- Ru4EuSb12 (Im-3): PET-OMat-S (machine-learned potential) formation enthalpy -0.3 eV atom⁻¹